crystal; symmetry; case; theory; remark; result
monoclinic NaLuAs₂O₇; C2, #5; cell parameters taken from NaScAs₂O₇; PBEsol; -; "lowest optical-branch frequency at the BZ center (negative for an imaginary mode) 56.98 cm⁻¹; mean electronic dielectric constant ε_∞ 3.274; n_∞ (orientational average) 1.809"
tetragonal NiSn₄; I4/mmm, #139; -2.4% (001) biaxial strain; optB88-vdW; -; cell volume per atom 24 A^3/atom
monoclinic Sn₂SiGe₅; Cm, #8; -; PET-OMat-S (machine-learned potential); -; "frequency of the highest optical mode at Γ in the computed cell 355.2 cm⁻¹; ΔE_mix vs. Cm SnSi₃ and Cm SnGe₃ 2.236 meV atom⁻¹"
tetragonal ScRhPtIn; I-4m2, #119; -; PET-OMat-S (machine-learned potential); -; bulk modulus 146 GPa
rhombohedral CdZnSn₂O₆; R3, #146; -; HSE06; -; cell volume per atom 12 A^3/atom
TiNb3; P4/nmm; -; LDA; -; cell volume per atom 17 A^3/atom
tetragonal NaLi₂N; I-4m2, #119; -; WC; -; heat of formation -0.3 eV atom⁻¹
orthorhombic WTiMo₂Te₈; Pmm2, #25; -; r²SCAN+rVV10; without LO-TO splitting; highest-frequency Γ mode without LO–TO splitting 287 cm⁻¹
RuCuZn; P4/nmm; -; LAK; -; N(E) within ~0.2 eV of E_F 0.472 states/eV per atom
rhombohedral Si₃Ge₇; R3m, #160; +2% (0001) biaxial strain; GFN1-xTB (tight binding); -; cell volume per atom 24 A^3/atom
In6P5As; C222; -; PBEsol; -; "polycrystalline longitudinal sound velocity 4.653 km s⁻¹; polycrystalline shear wave velocity 2.521 km s⁻¹; Debye temperature Θ_D from the average sound velocity 283.3 K"
monoclinic Sn₃CSi₆; Cm, #8; -; r2SCAN; doubtful: the gap is so narrow that the bands may be crossed or inverted; computed band-gap energy 0.1 eV
In4GeSb2S; I-42m; -; PET-MAD-S 1.6+D3(BJ) (machine-learned potential); -; lowest optical-branch frequency at the BZ center (negative for an imaginary mode) 37.78 cm⁻¹
HfVN2; Pmmn; -; PBEsol; "not the ground state; doubtful"; heat of formation -1.5 eV atom⁻¹
PbClBr; P4/nmm; -; HSE06; -; computed band-gap energy 3.7 eV
InGa2AlAs4; R3m; -; M08-HX; -; computed minimum direct band gap 3.548 eV
cubic Au₂In; Fd-3m, #227; -; WC; doubtful; N(E) within ~0.2 eV of E_F 0.445 states/eV per atom
A15 V₃Sn; -; (001)-plane biaxial strain: +1%, cell clamped out of plane; CHGNet 0.3.0 (machine-learned potential); without LO-TO splitting; highest-frequency Γ mode without LO–TO splitting 190 cm⁻¹
tetragonal ZrHfAg; P4/nmm, #129; -; r2SCAN; -; "ρ_ab (phonon-limited, 300 K) 54.51 μΩ-cm; phonon contribution to the c-axis resistivity at 300 K 61.20 μΩ-cm; electron-phonon coupling constant λ 1.082; electron MFP at 300 K 3.330 nm"
monoclinic RbLiZnS₂; C2/c, #15; -; r²SCAN+D3(BJ)-ATM; doubtful: it includes the strain energy of another functional's geometry; heat of formation -1.3 eV atom⁻¹
hexagonal CuSn; P6/mmm, #191; -; PBEsol; -; computed band-gap energy 0.0 eV
trigonal HgGeS; P3m1, #156; -1.2% (0001) biaxial strain; r²SCAN+rVV10; -; lowest optical-branch frequency at the BZ center (negative for an imaginary mode) 20.80 cm⁻¹
cubic PtAu₃Al₈; Pm-3m, #221; -; EAM (force field); -; "frequency of the highest optical mode at Γ in the computed cell 236.3 cm⁻¹; ΔE_mix vs. Fm-3m AuAl₂ and Fm-3m PtAl₂ 36.94 meV atom⁻¹"
Ruddlesden-Popper Ba2SnO4; I4/mmm; -1% uniaxial strain along [110]; MACE-MPA-0 (machine-learned potential); -; "total energy per atom referenced to zero strain 0.746 meV atom⁻¹; uniaxial stress (+ tensile, − compressive) -1.418 GPa"
rhombohedral KIrSe₂; R3m, #160; -; MGGAC; -; electron effective mass m* 0.40 m_e
orthorhombic Ti₃GaC; Cmcm, #63; ε_[001] = -1.6%, uniaxial; r²SCAN-L; -; N(E) within ~0.2 eV of E_F 0.663 states/eV per atom
orthorhombic CaLaGa₄; Imm2, #44; -; r²SCAN+SOC; -; cell volume per atom 22 A^3/atom
triclinic Zn₄SeS₃Cl₄; P1, #1; -; PBEsol; -; computed band-gap energy 2.0 eV
tetragonal MgGeAs₂ (magnesium germanium arsenide); I-42d, #122; -; LDA; -; frequency of the highest optical mode at Γ in the computed cell 295.2 cm⁻¹
Ca2BiInS5; Cmc21; -; r²SCAN+rVV10; -; cell volume per atom 23 A^3/atom
monoclinic Ba₂Sn₃O₈; C2/m, #12; -; r2SCAN; -; lowest optical-branch frequency at the BZ center (negative for an imaginary mode) 93.78 cm⁻¹
orthorhombic CoCu₇; Fmmm, #69; -; EAM (force field); -; "modulus of rigidity (Hill average) 51.34 GPa; VRH Young's modulus 136.5 GPa; frequency of the highest optical mode at Γ in the computed cell 285.4 cm⁻¹; VRH Poisson's ratio 0.330; polycrystalline longitudinal sound velocity 4.762 km s⁻¹; polycrystalline shear wave velocity 2.401 km s⁻¹"